a Ge dangling bond (backed by three Ge) near the interface of GeO2 on Ge(001), 0.9 Å into the Ge from interface 1, total charge 0, reaction: Ge-H + H′2 → Ge-H′ + HH′ by RPBE (remark: one path at one site in one model; not checked against measurements) => IS energy vs. isolated neutral passivated site + H2(g) 0.51 eV, TS energy vs. isolated neutral passivated site + H2(g) 3.23 eV, energy of the final configuration relative to an isolated uncharged passivated centre and one H2 molecule in vacuum 0.38 eV
an N dangling bond (backed by two Si) near the interface of Si3N4 on the polar faces of GaN, 4.8 Å into the amorphous Si3N4 from interface 2, the N face, (000-1), of GaN against Si3N4, total charge 0, reaction: N-H + H′2 → N-H′ + HH′ by r2SCAN+rVV10 (remark: one path at one site in one model; not checked against measurements) => IS energy vs. isolated neutral passivated site + H2(g) 0.48 eV, energy of the final configuration relative to an isolated uncharged passivated centre and one H2 molecule in vacuum 0.48 eV
unsaturated bond on a Ga atom bonded to three N atoms, close to the interface of Si3N4 on the polar faces of Al0.25Ga0.75N, 0.6 Å into the Al0.25Ga0.75N from interface 1, the metal face, (0001), of Al0.25Ga0.75N against Si3N4, total charge 0, reaction: Ga-H + H′2 → Ga-H′ + HH′ by r²SCAN (remark: one path at one site in one model; the bonds that change differ from those named; not checked against measurements) => IS energy vs. isolated neutral passivated site + H2(g) 0.79 eV, TS energy vs. isolated neutral passivated site + H2(g) 1.75 eV, energy of the final configuration relative to an isolated uncharged passivated centre and one H2 molecule in vacuum 0.79 eV
carbon dangling bond with three silicon back bonds near the interface between SiO2 and the polar surfaces of 4H-SiC, 0.8 Å into the 4H-SiC from interface 2, the C face, (000-1), of 4H-SiC against SiO2, total charge 0, reaction: C-H + H′2 → C-H′ + HH′ by HISS (remark: one path at one site in one model; the same calculation in HSE06 missed its lab check) => IS energy vs. isolated neutral passivated site + H2(g) 0.02 eV, TS energy vs. isolated neutral passivated site + H2(g) 3.55 eV, energy of the final configuration relative to an isolated uncharged passivated centre and one H2 molecule in vacuum 0.02 eV
SiO2/Si0.75Ge0.25(001) interface with the Si0.75Ge0.25 strained to Si, Si dangling bond (backed by two Si and one Ge, a centre of the Pb family) near the interface, 0.9 Å into the Si0.75Ge0.25 from interface 1, total charge 0, reaction: Si-H + H′2 → Si-H′ + HH′ by HISS (remark: one path at one site in one model; the same calculation in HSE06 missed its lab check) => IS energy vs. isolated neutral passivated site + H2(g) 0.11 eV, TS energy vs. isolated neutral passivated site + H2(g) 2.82 eV, energy of the final configuration relative to an isolated uncharged passivated centre and one H2 molecule in vacuum 0.21 eV